DFT results

Q: What does a mean-field microkinetic model on rev-vdW-DF2 (worse than guessing on published processes) give for thermal ABC-type ALD of RuAl (A = RuH2(PF3)4, B = Al(CH3)3, C = H2) on Al-terminated RuAl(100) (doses: 10 Pa for 2 s then 100 Pa for 10 s then 100 Pa for 10 s, with 5 s purges) (remark: this model missed its lab check; growth from the precursor alone may be false; no growth of RuAl, with solid C favoured; that may be false, as this functional puts deposition too far uphill)?
A: The net Al growth per cycle (100 °C) is 0.00 atoms/nm² and the net Ru growth per cycle (100 °C) is 0.00 atoms/nm².

Task: estimate the a mean-field microkinetic model on optB88-vdW//rev-vdW-DF2 (worse than guessing on published processes) result for thermal ALD of TiAl on Al-terminated γ-TiAl(110) using sequential pulses of TiCl4, AlI3 and H2 (doses: 10 Pa for 2 s then 100 Pa for 10 s then 100 Pa for 10 s, with 5 s purges) (remark: this model missed its lab check; saturation is unsure, as dense layers rebuild the surface; etching; that may be false, as this functional puts deposition too far uphill; the amount may depend on the film's assumed reach; the outcome rests on a by-product's vapour pressure, which is very unsure).
Answer: net Al growth per cycle (300 °C) -7.0 atoms/nm² and net Ti growth per cycle (300 °C) -7.0 atoms/nm²

Q: What does a mean-field microkinetic model on RPBE//rev-vdW-DF2 (worse than guessing on published processes) give for Al3Ti thermal ALD with alternating TiBr4 and Al(CH3)3 pulses, TiBr4 first, on Al-terminated Al3Ti(110) (doses: 10 Pa for 2 s then 100 Pa for 10 s, with 5 s purges) (remark: this model missed its lab check; saturation is unsure, as dense layers rebuild the surface; the cycles deposit an excess of the co-reactant's metal, with solid C favoured; the co-reactant alone keeps depositing its own metal)?
A: The net Al growth per cycle (400 °C) is 5.1 atoms/nm² and the net Ti growth per cycle (400 °C) is 0.00 atoms/nm².

Task: estimate the a mean-field microkinetic model on r2SCAN+rVV10//rev-vdW-DF2 (worse than guessing on published processes) result for a three-step thermal ALD process for CoAl on the Al/Co-terminated (110) surface of CoAl with Co(Me-amd)2, AlI3 and H2 dosed in that order (doses: 10 Pa for 2 s then 100 Pa for 10 s then 100 Pa for 10 s, with 5 s purges, Me-amd: N,N'-dimethylacetamidinate) (remark: this model missed its lab check; the model has no sink for the precursor's carbon, so any that stays limits growth; the precursor may be bound too weakly, as this method favours another spin; the slab's lower magnetic state isn't used; self-limited growth, off the film's composition, with solid AlN favoured; not yet steady).
Answer: net Al growth per cycle (200 °C) 0.00 atoms/nm² and net Co growth per cycle (200 °C) 0.36 atoms/nm²